Simulation summary

K$_{2}$HfAs$_{2}$ [Ibam] | r2SCAN+rVV10 | magnetic moment: 0.00 μB per atom
Cs$_{2}$TiCl$_{4}$F$_{2}$ [C2/m] | r2SCAN+rVV10 | magnetic moment: 0.00 μB per atom
Cs2NaAcI6 [Pmc21] | r2SCAN+rVV10 | magnetic moment: 0.00 μB per atom
LiBaI$_{3}$ [P2$_{1}$/m] | DFT (r2SCAN) | magnetic moment: 0.00 μB per atom
lithium thiophosphate [I$\bar{4}$2m] | r2SCAN+rVV10 | magnetic moment: 0.00 μB per atom
PtSnS [Pmn2$_{1}$] | DFT (PBE) | magnetic moment: 0.00 μB per atom
Lu$_{2}$HfRe$_{5}$Al [C2/m] | DFT (r2SCAN) | magnetic moment: 0.00 μB per atom
NaV$_{2}$Br$_{2}$Cl$_{4}$ [Pnn2] | DFT (r2SCAN) | magnetic moment: 0.56 μB per atom
RbMg2Mn2As3 [P4mm] | r2SCAN+rVV10 | magnetic moment: 0.00 μB per atom
SrCa$_{2}$Mn$_{2}$O$_{7}$ [I4/mmm] | DFT (r2SCAN) | magnetic moment: 0.00 μB per atom
NaYSi2O4(OH)4 [C2] | r2SCAN+rVV10 | magnetic moment: 0.00 μB per atom
LiBaNbSe4 [I-4] | r2SCANh | magnetic moment: 0.00 μB per atom
ScCrWO$_{6}$ [P4$_{2}$nm] | DFT (r2SCAN) | magnetic moment: 0.00 μB per atom
MnBeLi<sub>3</sub>N<sub>4</sub> [No. 82] | DFT (PBE) | magnetic moment: 0.00 μB per atom
K4EuSi2Te6 [R3] | DFT (PBE) | magnetic moment: 0.54 μB per atom
Co$_{3}$Ni$_{2}$Rh [P$\bar{6}$2m] | DFT (r2SCAN) | magnetic moment: 1.33 μB per atom
chromium dioxide [P4$_{1}$2$_{1}$2] | r2SCAN+U (remark: the magnetic order is undecided) | magnetic moment: 0.67 μB per atom; vs measured: CrO2 (P42/mnm): saturation moment per atom 0.69 μB (0 K)
Y6Ni2Ga [Immm] | DFT (r2SCAN) | magnetic moment: 0.00 μB per atom
CuO [Cccm] | DFT (PBEsol) | magnetic moment: 0.00 μB per atom
Ni$_{2}$MnGe [I4/mmm] | DFT (r2SCAN) | magnetic moment: 1.22 μB per atom
Li$_{2}$MgTl [Fm$\bar{3}$m] | DFT (PBE) | magnetic moment: 0.00 μB per atom
Au$_{3}$InCl$_{6}$ [R$\bar{3}$] | HSEsol | magnetic moment: 0.00 μB per atom
HfFeH6 [F-43m] | DFT (r2SCAN) | magnetic moment: 0.00 μB per atom
Na$_{9}$Sm$_{6}$NbO$_{16}$ [P2/m] | DFT (r2SCAN) (remark: 4f moments left out) | magnetic moment: 0.00 μB per atom